{"formula": "hydrogenated amorphous SiC with 42 atomic percent hydrogen (simulated as Si40C44H60)", "case": "reaction Si-H + H2O → Si-OH + H2 of one molecule with one Si-H bond, at one bond of length 1.49 Å chosen for a low saddle-point energy, nearest-neighbour distances of the attacked Si 1.49 Å (H) and 1.85, 1.93, 1.97 Å (C), leaving H coordinated to 1 Si", "xc": "transition-state theory on r²SCAN+rVV10", "remark": "not checked against measurements; the glass is a bond-switching model; no tunnelling or back reaction", "log10 prefactor (s⁻¹, incl. ZPE term, 25 °C)": 14.3, "common logarithm of the rate constant in s⁻¹ at T = 400 °C, given a molecule neighboring the bond": 2.3, "common logarithm of the rate per bond in s⁻¹ at sorption equilibrium with 1 bar of gas at 400 °C": -3.2, "log10 prefactor (s⁻¹, incl. ZPE term, 400 °C)": 13.1, "common logarithm of the rate constant in s⁻¹ at T = 900 °C, given a molecule neighboring the bond": 6.5, "common logarithm of the rate per bond in s⁻¹ at sorption equilibrium with 1 bar of gas at 900 °C": 0.6}
{"formula": "a-SiN:H with 20 at.% H (Si44N62H26 model)", "case": "reaction Si-H + CH3OH → Si-OCH3 + H2 of one molecule with one Si-H bond, local environment of one 1.49 Å bond selected for low product-state energy: target Si linked to 1 H and 3 N, outgoing H to 1 Si", "xc": "transition-state theory on r²SCAN+rVV10", "remark": "not checked against measurements; the glass is a bond-switching model; no tunnelling or back reaction", "log10 prefactor (s⁻¹, incl. ZPE term, 25 °C)": 13.3, "common logarithm of the rate constant in s⁻¹ at T = 400 °C, given a molecule neighboring the bond": -3.3, "common logarithm of the rate per bond in s⁻¹ at sorption equilibrium with 1 bar of gas at 400 °C": -5.9, "log10 prefactor (s⁻¹, incl. ZPE term, 400 °C)": 12.4, "common logarithm of the rate constant in s⁻¹ at T = 900 °C, given a molecule neighboring the bond": 3.1, "common logarithm of the rate per bond in s⁻¹ at sorption equilibrium with 1 bar of gas at 900 °C": -1.4}
{"formula": "Nb2O5 with an amorphous structure", "case": "reaction Nb-O + H2O → Nb-OH + H-O of one molecule with one Nb-O bond, single typical site: bond length 2.05 Å, Nb under attack with 7 O neighbors, departing O with 2 Nb neighbors and a bond angle of 110°", "xc": "transition-state theory on r²SCAN+rVV10", "remark": "not checked against measurements; a learned potential made the glass; other bonds change too; includes the molecule's move from another atom, where it may react more easily; the attacked bond doesn't fully break; no tunnelling or back reaction", "log10 prefactor (s⁻¹, incl. ZPE term, 25 °C)": 14.3, "log10 prefactor (s⁻¹, incl. ZPE term, 400 °C)": 13.3, "log10 prefactor (s⁻¹, incl. ZPE term, 900 °C)": 13.0}
{"formula": "organosilicate glass (SiCOH) with two methyl groups to three Si (modelled as Si27C18O45H54)", "case": "reaction Si-CH3 + H2S → Si-SH + CH4 of one molecule with one Si-CH3 bond, at one 1.84 Å bond picked for a low product, with the attacked Si bonded to 3 O and 1 C, and the leaving C to 3 H and 1 Si at angles of 110°, 111° and 111° to the bond", "xc": "transition-state theory on r²SCAN+rVV10", "remark": "not checked against measurements; the glass is a bond-switching model; no tunnelling or back reaction", "log10 prefactor (s⁻¹, incl. ZPE term, 25 °C)": 11.3, "common logarithm of the rate constant in s⁻¹ at T = 400 °C, given a molecule neighboring the bond": -10.4, "common logarithm of the rate per bond in s⁻¹ at sorption equilibrium with 1 bar of gas at 400 °C": -14.1, "log10 prefactor (s⁻¹, incl. ZPE term, 400 °C)": 10.9, "common logarithm of the rate constant in s⁻¹ at T = 900 °C, given a molecule neighboring the bond": -1.5, "common logarithm of the rate per bond in s⁻¹ at sorption equilibrium with 1 bar of gas at 900 °C": -5.8}
{"formula": "hydrogenated amorphous silicon carbonitride (SiCN:H) with 39% H (modelled as Si36N22C28H54)", "case": "reaction Si-N + HF → Si-F + H-N of one molecule with one Si-N bond, at one 1.77 Å bond picked for a low transition state, with the attacked Si bonded to 1 H and 3 N, and the leaving N to 1 H and 2 Si at angles of 114° and 126° to the bond", "xc": "transition-state theory on r²SCAN+rVV10", "remark": "not checked against measurements; the glass is a bond-switching model; the highest of 2 saddles; no tunnelling or back reaction", "log10 prefactor (s⁻¹, incl. ZPE term, 900 °C)": 12.2}
{"formula": "BPSG dielectric containing three boron and two phosphorus atoms per 14 silicon atoms (represented by Si28B6P4O75)", "case": "reaction Si-O + HF → Si-F + H-O of one molecule with one Si-O bond, single typical site: bond length 1.61 Å, Si under attack with 4 O neighbors, departing O with 2 Si neighbors and a bond angle of 137°", "xc": "transition-state theory on r²SCAN+rVV10", "remark": "not checked against measurements; the glass is a bond-switching model; the highest of 2 saddles; rough, as the saddle's unstable mode wasn't resolved; no tunnelling or back reaction", "log10 prefactor (s⁻¹, incl. ZPE term, 25 °C)": 11.6, "common logarithm of the rate constant in s⁻¹ at T = 400 °C, given a molecule neighboring the bond": 3.2, "common logarithm of the rate per bond in s⁻¹ at sorption equilibrium with 1 bar of gas at 400 °C": -1.6, "log10 prefactor (s⁻¹, incl. ZPE term, 400 °C)": 11.7, "common logarithm of the rate constant in s⁻¹ at T = 900 °C, given a molecule neighboring the bond": 6.8, "common logarithm of the rate per bond in s⁻¹ at sorption equilibrium with 1 bar of gas at 900 °C": 1.4}
{"formula": "organosilicate glass (SiCOH) with CH2 as a quarter of its bridges (modelled as Si32C16O48H32)", "case": "reaction Si-O + HF → Si-F + H-O of one molecule with one Si-O bond, at one 1.62 Å bond picked as typical, with the attacked Si bonded to 4 O, and the leaving O to 2 Si at an angle of 144° to the bond", "xc": "transition-state theory on r²SCAN+rVV10", "remark": "not checked against measurements; the glass is a bond-switching model; no tunnelling or back reaction", "log10 prefactor (s⁻¹, incl. ZPE term, 900 °C)": 11.7}
{"formula": "hydrogenated amorphous silicon (a-Si:H) containing 10% hydrogen (H12Si108 supercell)", "case": "reaction Si-H + H2O → Si-OH + H2 of one molecule with one Si-H bond, at one 1.5 Å bond picked as typical, with the attacked Si bonded to 2 H and 2 Si, and the leaving H to 1 Si", "xc": "transition-state theory on r²SCAN+rVV10", "remark": "not checked against measurements; a learned potential made the glass; no tunnelling or back reaction", "log10 prefactor (s⁻¹, incl. ZPE term, 25 °C)": 14.4, "common logarithm of the rate constant in s⁻¹ at T = 400 °C, given a molecule neighboring the bond": 3.2, "log10 prefactor (s⁻¹, incl. ZPE term, 400 °C)": 13.0, "common logarithm of the rate constant in s⁻¹ at T = 900 °C, given a molecule neighboring the bond": 6.9, "log10 prefactor (s⁻¹, incl. ZPE term, 900 °C)": 12.6}
{"formula": "Si28B24N54C8H10 model of amorphous SiBCN with 8 at.% hydrogen", "case": "reaction B-C + H2O → B-OH + H-C of one molecule with one B-C bond, attack at B with 2 N and 1 C nearest neighbors, breaking a typical 1.6 Å bond to C, which has 4 B neighbors and bond angles of 108°, 118° and 119° with that bond", "xc": "transition-state theory on r²SCAN+rVV10", "remark": "not checked against measurements; the glass is a bond-switching model; no tunnelling or back reaction", "log10 prefactor (s⁻¹, incl. ZPE term, 25 °C)": 14.5, "log10 prefactor (s⁻¹, incl. ZPE term, 400 °C)": 13.3, "log10 prefactor (s⁻¹, incl. ZPE term, 900 °C)": 13.0}
{"formula": "phosphosilicate glass (P/Si molar ratio 0.125, simulated as Si32P4O74)", "case": "reaction Si-O + HCl → Si-Cl + H-O of one molecule with one Si-O bond, single typical site: bond length 1.62 Å, Si under attack with 4 O neighbors, departing O with 2 Si neighbors and a bond angle of 141°", "xc": "transition-state theory on r²SCAN+rVV10", "remark": "not checked against measurements; the glass is a bond-switching model; other bonds change too; the highest of 2 saddles; rough, as the saddle's unstable mode wasn't resolved; no tunnelling or back reaction", "log10 prefactor (s⁻¹, incl. ZPE term, 25 °C)": 12.4, "common logarithm of the rate constant in s⁻¹ at T = 400 °C, given a molecule neighboring the bond": 1.7, "common logarithm of the rate per bond in s⁻¹ at sorption equilibrium with 1 bar of gas at 400 °C": -7.1, "log10 prefactor (s⁻¹, incl. ZPE term, 400 °C)": 12.6, "common logarithm of the rate constant in s⁻¹ at T = 900 °C, given a molecule neighboring the bond": 6.4, "common logarithm of the rate per bond in s⁻¹ at sorption equilibrium with 1 bar of gas at 900 °C": -1.9}
{"formula": "fluorine-doped silicate glass (SiOF) with 7 at% F (Si36F8O68 supercell)", "case": "reaction Si-F + HCl → Si-Cl + HF of one molecule with one Si-F bond, a single 1.57 Å bond taken as typical, Si under attack has 1 Si–F and 3 Si–O bonds, leaving F is bonded to 1 Si", "xc": "transition-state theory on r²SCAN+rVV10", "remark": "not checked against measurements; the glass is a bond-switching model; no tunnelling or back reaction", "log10 prefactor (s⁻¹, incl. ZPE term, 900 °C)": 11.1}
{"formula": "low-k organosilicate glass (SiCOH) with a 1:1 CH3:Si ratio (Si22C22O33H66 supercell)", "case": "reaction Si-O + H2 → Si-H + H-O of one molecule with one Si-O bond, one representative site, d(Si–O) = 1.64 Å, ∠Si–O–Si = 149°, attacked Si bound to 2 O + 2 C, leaving O to 2 Si", "xc": "transition-state theory on r²SCAN+rVV10", "remark": "not checked against measurements; the glass is a bond-switching model; no tunnelling or back reaction", "log10 prefactor (s⁻¹, incl. ZPE term, 900 °C)": 10.6}